{"compound": "As6Cs3PaU2", "space_group": "C2/m, monoclinic", "method": "r2SCAN+rVV10", "uranium 5f occupation number per atom": 2.8, "mean energy of the filled uranium 5f states measured from the valence band edge [eV]": -0.52, "arsenic 4s occupation number per atom": 1.5, "mean energy of the filled arsenic 4s states measured from the valence band edge [eV]": -9.36, "arsenic 4p occupation number per atom": 3.7, "mean energy of the filled arsenic 4p states measured from the valence band edge [eV]": -1.34}
{"compound": "Ba2NPtRh", "space_group": "P4/mmm, tetragonal", "method": "r2SCAN+rVV10", "nitrogen 2p occupation number per atom": 4.1, "normalized first moment of the occupied N 2p projected density of states about E_F [eV]": -3.92}
{"compound": "Tl3Mn2PuSe6", "space_group": "C2/m", "method": "r2SCAN+rVV10", "plutonium 5f occupation number per atom": 5.2, "normalized first moment of the occupied Pu 5f projected density of states about E_F [eV]": -1.48, "selenium 4p occupation number per atom": 4.6, "normalized first moment of the occupied Se 4p projected density of states about E_F [eV]": -2.70}
{"compound": "C12H10CoKN10", "space_group": "C2/c, monoclinic", "method": "r2SCAN+rVV10", "potassium 3p occupation number per atom": 6.0, "mean energy of the filled potassium 3p states measured from the valence band edge [eV]": -10.94, "cobalt 3d occupation number per atom": 7.6, "mean energy of the filled cobalt 3d states measured from the valence band edge [eV]": -1.82, "carbon 2p occupation number per atom": 2.6, "mean energy of the filled carbon 2p states measured from the valence band edge [eV]": -3.89}
{"compound": "Pd2Te", "space_group": "I4/mmm, tetragonal", "method": "DFT-r2SCAN", "palladium 4d occupation number per atom": 9.3, "normalized first moment of the occupied Pd 4d projected density of states about E_F [eV]": -2.78, "tellurium 5s occupation number per atom": 1.8, "normalized first moment of the occupied Te 5s projected density of states about E_F [eV]": -12.18, "tellurium 5p occupation number per atom": 4.0, "normalized first moment of the occupied Te 5p projected density of states about E_F [eV]": -4.67}
{"compound": "MgIr3B", "space_group": "P-62m", "method": "DFT-r2SCAN", "iridium 5d occupation number per atom": 8.0, "normalized first moment of the occupied Ir 5d projected density of states about E_F [eV]": -3.47, "boron 2p occupation number per atom": 2.7, "normalized first moment of the occupied B 2p projected density of states about E_F [eV]": -5.29}
{"compound": "C12H12NaO12Y", "space_group": "C2221, orthorhombic", "method": "r2SCAN+rVV10", "oxygen 2p occupation number per atom": 4.8, "mean energy of the filled oxygen 2p states measured from the valence band edge [eV]": -3.45}
{"compound": "Ca3Ge3Pd", "space_group": "Cmcm, orthorhombic", "method": "DFT-r2SCAN", "palladium 4d occupation number per atom": 9.4, "normalized first moment of the occupied Pd 4d projected density of states about E_F [eV]": -3.16, "germanium 4s occupation number per atom": 1.6, "normalized first moment of the occupied Ge 4s projected density of states about E_F [eV]": -8.35, "germanium 4p occupation number per atom": 3.6, "normalized first moment of the occupied Ge 4p projected density of states about E_F [eV]": -2.26}